Computed values

BiSbSe2Te (P2/m) by rev-vdW-DF2 → volume 29.9 Å3/atom
TiSr2GeO6 (No. 225) by SevenNet-l3i5 (machine-learned potential) (remark: without LO-TO splitting) → highest Γ-point phonon frequency 777 cm-1
WTaZrSi6 (No. 3), +1.5% uniaxial strain along [010] by PET-MAD-S 1.6 (machine-learned potential) → ΔE vs. the undeformed cell 3.314 meV/atom, uniaxial stress (tension positive) 4.804 GPa
CoCuSn2 (P-3m1), -2.4% biaxial strain in the (11-20) plane, other dimensions held by DFT-PBE → density of states within about 0.2 eV of the Fermi energy 0.581 states/eV per atom, average v_F 5.871 10⁵ m/s, ΔE vs. the undeformed cell 14.73 meV/atom, mean in-plane normal stress in the tension-positive convention -5.823 GPa